Task: estimate the r2SCAN+rVV10 result for BaZnSb₂ [#62].
Answer: real part of the dielectric function at 633 nm 7.7 and imaginary relative permittivity (2nk) at 633 nm 12

Q: What does r2SCAN meta-GGA give for Ta₆MoOs [#139]?
A: The real part of the dielectric function at 633 nm is -1.4 and the imaginary relative permittivity (2nk) at 633 nm is 21.

Task: estimate the r2SCAN meta-GGA result for Sr₂Mg₃Au₄Al [#115].
Answer: real part of the dielectric function at 633 nm -12 and imaginary relative permittivity (2nk) at 633 nm 12

Q: What does r2SCAN meta-GGA give for MgNb₃Ru₄ [#139]?
A: The real part of the dielectric function at 633 nm is 20 and the imaginary relative permittivity (2nk) at 633 nm is 35.

Q: What does r2SCAN meta-GGA give for Ni₄PdAu [#216]?
A: The real part of the dielectric function at 633 nm is -7.1 and the imaginary relative permittivity (2nk) at 633 nm is 21.

Task: estimate the r2SCAN meta-GGA result for ZrTaPt4 [C2/m].
Answer: real part of the dielectric function at 633 nm 15 and imaginary relative permittivity (2nk) at 633 nm 13

Task: estimate the r2SCAN meta-GGA result for ScMgHfFe [#99].
Answer: real part of the dielectric function at 633 nm 0.41 and imaginary relative permittivity (2nk) at 633 nm 20

Task: estimate the r2SCAN+rVV10 result for La₂SiTe [#194].
Answer: real part of the dielectric function at 633 nm 5.0 and imaginary relative permittivity (2nk) at 633 nm 7.6

Q: What does r2SCAN meta-GGA give for YZr2In [Cmcm]?
A: The real part of the dielectric function at 633 nm is -2.6 and the imaginary relative permittivity (2nk) at 633 nm is 13.

Task: estimate the r2SCAN meta-GGA result for Pd₃PtSb₂ [#36].
Answer: real part of the dielectric function at 633 nm -4.5 and imaginary relative permittivity (2nk) at 633 nm 21

Q: What does r2SCAN meta-GGA give for Sr3Ca12Mg [P4/mmm]?
A: The real part of the dielectric function at 633 nm is -9.2 and the imaginary relative permittivity (2nk) at 633 nm is 4.1.

Q: What does r2SCAN meta-GGA give for Ca₂CuN₂ [#139]?
A: The real part of the dielectric function at 633 nm is 3.7 and the imaginary relative permittivity (2nk) at 633 nm is 1.5.

Task: estimate the r2SCAN meta-GGA result for PdCuSn4 [I4/mcm].
Answer: real part of the dielectric function at 633 nm -18 and imaginary relative permittivity (2nk) at 633 nm 28

Task: estimate the r2SCAN meta-GGA result for MgAgAuAl [#216].
Answer: real part of the dielectric function at 633 nm -0.68 and imaginary relative permittivity (2nk) at 633 nm 32

Q: What does r2SCAN meta-GGA give for YbO [#225]?
A: The real part of the dielectric function at 633 nm is 0.09 and the imaginary relative permittivity (2nk) at 633 nm is 6.5.

Task: estimate the r2SCAN meta-GGA result for Pd₁₂Cu₃Al [#123].
Answer: real part of the dielectric function at 633 nm -13 and imaginary relative permittivity (2nk) at 633 nm 18